First-principles data

Crystal  Symmetry  System  Method  Result
(001) SrZnGa2 surface  Cmcm  film thickness 6.7 Å  HSE06  work function 2.54 eV
SrGaBi  Pnma  (010) surface, 9.7 Å film  rev-vdW-DF2  electron affinity 3.73 eV